| Formula | Symmetry | Functional | Remark | Enthalpy of mixing ΔH_mix from the Cmmm end members SiSSe and GeSSe [meV atom⁻¹] |
|---|---|---|---|---|
| Si₃GeS₄Se₄ | No. 44 | rev-vdW-DF2 | doubtful: it includes the strain energy of another functional's geometry | 1.750 |